Calculated properties

* α-cristobalite SiO2(101) with 4.9 single silanols per nm², band of the symmetric Si-C stretch of CH3 bonded to Si (mixed with the symmetric Si-O stretch of O bonded to two Si; one mode per cell) at the reacting site before the step O-SiMe3* + MoO2Cl2 → O-MoO2Cl* + SiMe3Cl (earlier: SiMe3(NMe2) binds at O-H and loses NMe2 as HNMe2), 1.6 nm² cell: r²SCAN+rVV10 (remark: such values missed their lab check in r2SCAN+rVV10; less sure, as it couples to atoms that were held) harm. freq. 600 cm-1, harmonic wavenumber ν̃ of the deuterated analogue (D instead of H) 545 cm-1